DFT results

Compound; Space group; Case; Theory; Remark; Equilibrium activation energy for diffusion by the V vacancy mechanism, relative to its most stable site (V-rich limit) [eV]; Equilibrium Ea for N-vacancy-assisted diffusion from the ground-state site, V-rich [eV]; Equilibrium Ea for V-vacancy-assisted diffusion from the ground-state site, N-rich [eV]; Equilibrium activation energy Q for diffusion via N vacancies in the N-rich limit, measured from its lowest-energy site [eV]
VN; P-6m2; dissolved Zn, rich limits set by the pure elements or spontaneous vacancies, ignoring other compounds; RPBE on r2SCAN geometries; "the same calculation in r2SCAN missed its lab check; a structure wasn't relaxed in its final electronic state; this route is in doubt"; 6.03; 5.22; 4.08; 11.06